First-principles data

According to HSE06, an O vacancy holding one H in amorphous In-Ga-Zn oxide (In:Ga:Zn = 1:3:2) (mean over sites, Fermi level at the conduction band minimum, against ½O2 and ½H2) (remark: a learned potential made the glass; not checked against measurements; some of its traps are shallow in r2SCAN, and may ionise in a larger cell) has a ΔE$_f$ (charge -1) of 4.48 eV. At the r²SCAN+rVV10 level, wurtzite Al0.75Sc0.25N with Y on 4.17% of the cation sites (stress-free, one quasi-random Al34Sc12Y2N48 cell, lowest unconstrained path found for polarization reversal in 48 formula units) (remark: not checked against measurements) shows a polarization switching barrier of 71.1 meV per formula unit. At the LAK on r²SCAN geometries level, an O atom (bonded to 2 Ga and 1 Zn at 1.85 to 1.94 Å) in a-In–Ga–Zn–O with cation ratio In:Ga:Zn = 1:1:4 (defect-free, melt-quenched sample 3) (remark: such values missed their lab check; a learned potential made the glass) shows an oxygen-17 quadrupolar coupling C_Q of 5.03 MHz. According to PBEsol ΔSCF on r²SCAN+rVV10 geometries, a Si atom (bonded to O and 3 C) of intact adsorbed SiMe3(OMe) on bare Cu(111) (coverage 1.14 per nm²) (remark: not checked against measurements; the hole is probably overscreened in this small cell) has a core-level Si 2p3/2 binding-energy shift (relative to Si bonded to O and 3 C in gaseous SiMe3(OMe), after adding the adsorbate-free surface's work function) of -0.31 eV. According to rev-vdW-DF2//r²SCAN+rVV10, Sn(NMe2)4 adsorbed on bare monoclinic HfO2(-111) (undissociated, 0.76 molecules/nm²) (remark: not checked against measurements) has an adsorption energy E$_{ads}$ (negative = exothermic) of -2.78 eV. According to optB88-vdW//rev-vdW-DF2, the reaction Si(CH3)2(CHCH2)* → Si(CH3)2* + CH2CH* on Al-terminated θ-CuAl2(001) (remark: not checked against measurements) has a reaction energy E$_{rxn}$, non-interacting separate adsorbates of -0.24 eV. According to ωB97X-D3(BJ), gaseous Se(iPr)⁻ (singlet, anion of: isopropylselenium) has a Se–C distance (center to ligand) of 1.967 Å. According to LAK on r²SCAN geometries, an H atom (neighbours Ga at 1.69 Å (which has 4 O), In at 1.94 Å (5 O); nearest O at 2.55 and 2.56 Å) at an O vacancy holding one H (charge +1; as H on metal; the missing O was bonded to 1 In and 2 Ga; nearest metals Ga at 2.0 Å, In at 2.0 Å, Ga at 2.4 Å, Ga at 3.5 Å and Zn at 3.5 Å) in a-In–Ga–Zn–O with cation ratio In:Ga:Zn = 2:3:1 (remark: such values missed their lab check, which had only other elements; a learned potential made the glass) has a ²H QCC (C_Q) of 0.068 MHz and an asymmetry parameter η of the electric field gradient tensor of 0.20. At the r²SCAN+rVV10//rev-vdW-DF2 level, adsorbed AlI on Al/Ir-terminated IrAl(110) (remark: the same calculation in rev-vdW-DF2 missed its lab check on binding energies) shows a ΔG$_{ads}$ (harmonic approximation, 200 °C, 10 Pa) of -2.74 eV, a ΔG$_{ads}$ (harmonic approximation, 300 °C, 10 Pa) of -2.49 eV and a ΔG$_{ads}$ (harmonic approximation, 400 °C, 10 Pa) of -2.24 eV. At the detailed balance with unit sticking on r²SCAN+rVV10//rev-vdW-DF2 level, adsorbed Si$_3$H$_8$ on Ni/Si-terminated NiSi(111) (remark: the same calculation in rev-vdW-DF2 missed its lab check on binding energies; some starts fell apart, so it may be short-lived) shows a base-10 logarithm of the desorption rate constant in s⁻¹ at 200 °C of 10.2, a base-10 logarithm of the desorption rate constant in s⁻¹ at 300 °C of 11.3 and a base-10 logarithm of the desorption rate constant in s⁻¹ at 400 °C of 12.0. At the RPBE//rev-vdW-DF2 level, the reaction of gaseous NbBr$_5$ with 13/4 SiH$_3$N(CH$_3$)$_2$(g) to give solid NbSi$_2$, 5/4 SiBr$_4$(g), 13/4 CH$_3$NCH$_2$(g) and 13/2 H$_2$(g) (remark: this method missed its lab check, putting depositions too far uphill) shows a ΔE$_{el}$ for the reaction of 2.40 eV, a reaction free energy at 200 °C with each gas at 1 bar of -2.14 eV, a reaction free energy at 300 °C with each gas at 1 bar of -2.92 eV and a reaction free energy at 400 °C with each gas at 1 bar of -3.72 eV. At the RPBE on rescaled r²SCAN geometries level, a free-standing 1.06 nm diameter [010] nanowire of RhSi (Pnma) (20 atoms per repeat, as Rh10Si10, 300 K, current along the wire) (remark: not checked against measurements; partly reconstructed from the ideal cut) shows a ballistic conductance at -0.2 eV relative to the Fermi level of 5.61 G₀, a ballistic conductance at -0.1 eV relative to the Fermi level of 5.67 G₀, a ballistic conductance at +0.1 eV relative to the Fermi level of 5.70 G₀ and a ballistic conductance at +0.2 eV relative to the Fermi level of 5.47 G₀. At the HSE06 (partly with r²SCAN force constants) + T-matrix and Boltzmann transport level, Cu substituting for Al in zincblende AlP (#216) (q = -2, defect density 1×10²⁰ cm⁻³, RTA at 300 K, without phonon-carrier scattering) (remark: the same calculation in r2SCAN missed its lab check on dopants that give free carriers; the defect's scattering is probably a little low) shows an upper cutoff frequency for 50% of the cumulative phonon thermal conductivity of 2.2 THz and a phonon mean free path (MFP) at which cumulative κ reaches 50% of the total of 230 nm. According to r²SCAN, a Zn atom (neighbours O at 1.91, 1.96 and 1.97 Å; nearest metal Zn at 2.85 Å; 2.38 Å from the defect) at an O vacancy holding one H (charge 0; as H on metal; the missing O was bonded to 1 Ga and 3 Zn; nearest metals Ga at 1.9 Å, Zn at 2.4 Å, Zn at 2.6 Å, Ga at 2.8 Å and Zn at 2.9 Å) in amorphous Ga-Zn-O with Ga:Zn = 1:1 (remark: not checked against measurements; a learned potential made the glass; the isotropic part lacks core polarization; this form is never the stable one in HSE06) has an A$_{iso}$(⁶⁷Zn) of 140 MHz, a ⁶⁷Zn HFC tensor principal value of least magnitude of 130 MHz, a principal value of A(⁶⁷Zn) with the second-largest magnitude of 134 MHz and a principal ⁶⁷Zn hyperfine coupling constant of largest magnitude of 155 MHz. According to B2GP-PLYP-D3(BJ)//ωB97X-D3(BJ), cleavage of the SbI$_2$–I bond in gas-phase SbI$_3$ (remark: not checked against measurements) has a ΔE$_{diss}$(0 K) of 2.08 eV. At the r²SCAN level, an O atom (bonded to 2 In and 1 Ga; to 3 In and 1 Ga without the defect; 3.08 Å from the defect) at an O vacancy (charge +2; the missing O was bonded to 2 In and 1 Ga; nearest metals Ga at 2.1 Å, In at 2.4 Å, In at 2.8 Å, Ga at 3.5 Å and In at 3.8 Å) in amorphous InGaZnO$_4$ quenched at 270 K/ps (remark: not checked against measurements; a learned potential made the glass; includes a lasting rearrangement of the glass; without the cell's charged background, about 0.2 eV higher per unit of positive charge; with the core hole its sign may differ) shows a ΔE$_B$(O 1s, initial state) with respect to the pristine-film O average of 0.39 eV and a change in the atom's initial-state O 1s binding energy on introducing the defect of 0.35 eV.